Simulation summary

compound & space group & case & method & computed band gap [eV] & experimental value \\
\hline
WSn2S4Se2 & P-1 & P-1 order & DFT-LDA & 0.00 & - \\
V7Co & #200 & - & N12-SX & 0.00 & - \\
Rb3TcO4 & I-42m & +2% uniaxial strain along [100] & rev-vdW-DF2 & 0.78 & - \\
titania & #180 & started as P6222 & DFT-LDA & 3.40 & TiO2 (phase not stated): band gap 3.0 eV (298 K) \\